Task: estimate the r2SCAN meta-GGA result for MgScN in R-3m (remark: the magnetic order is undecided).
Answer: net spin moment 0.00 μB per atom

Task: estimate the r2SCAN+U result for NiMnO<sub>3</sub> in Pnnm.
Answer: shear modulus 80 GPa and Young's modulus E 205 GPa